## SF6 adsorbed on Si(111) with monolayer CH3 termination of the top Si atoms, not dissociated, surface concentration 0.87E14 cm-2
r2SCAN+rVV10 results
net Bader charge on the adsorbate: -0.02 e
vacuum level shift on adsorption: -0.02 eV

## Ga-doped CaTiO3 perovskite with 1 Ga on Ti sites and 1 interstitial hydrogen per 8 f.u., most stable configuration found, fully relaxed, P1 symmetry, pseudocubic a ≤ b ≤ c, clamped single-domain values at 0 K
PBEsol results
remark: the same calculation in r2SCAN+rVV10 missed its lab check; the cell is polar, so this may be a frozen ferroelectric's response; r2SCAN+rVV10 overestimates undoped CaTiO3's permittivity
permittivity between fields of ±1 MV/cm (along c): 168
polarization induced by 1 MV/cm (along c, in the stiffer sense): 9.67 μC/cm²
energy density stored at 1 MV/cm (along c, in the stiffer sense): 3.84 J/cm³
polarization induced by 1 MV/cm (along c, in the softer sense): 19.89 μC/cm²
energy density stored at 1 MV/cm (along c, in the softer sense): 7.31 J/cm³